Computed values

Task: estimate the PBEsol ΔSCF on r2SCAN+rVV10 geometries result for a surface Ru atom (bonded to 9 Ru, and to Si of the adsorbate; level with the adsorbate-free surface's top heavy atom) beside reacted Si(nPr)Cl3 (split into C3H7Cl2Si (on Ru) and Cl (on Ru)) on clean Ru(0001) surface (at a coverage of 0.99/nm²) (remark: its lab check passed, but had no case like this; other products may be lower).
Answer: Ru 3d5/2 binding energy (referenced to the Fermi level, calibrated to one measured line) 279.62 eV and Ru 3d5/2 core-level shift with respect to the substrate line -0.38 eV

Q: What does PBEsol ΔSCF on r2SCAN+rVV10 geometries give for a surface Ru atom (bonded to H, 6 Al and 4 Ru; level with the adsorbate-free surface's top heavy atom; one of 2 alike) beside reacted HI (split into I (on Ru) and H (on Ru)) on bare (110) face of RuAl (at a coverage of 1.00/nm²) (remark: its lab check passed, but had no case like this; its calibration, in a metal, may not carry over; other products may be lower)?
A: The Ru 3d5/2 binding energy (referenced to the Fermi level, calibrated to one measured line) is 278.63 eV.